## CuIr3Si4Zr2 (space group P-4m2), ε_biax = +1% in the (001) plane
DFT-PBEsol results
DOS near E_F (about ±0.2 eV): 0.439 states/eV per atom
ΔE vs. the undeformed cell: 0.917 meV per atom
average in-plane stress (σ_xx + σ_yy)/2 (tensile > 0): 1.047 GPa